1. ordered Cs<sub>1.5</sub>Na<sub>0.5</sub>MoO<sub>4</sub> in P-3m1, #164, V<sub>O</sub><sup>0</sup> (2-fold site), 28-atom cell: DFT (r2SCAN) average nearest-neighbor outward relaxation at the defect site 0.151 Å, maximum displacement of a host atom from its unrelaxed position 0.151 Å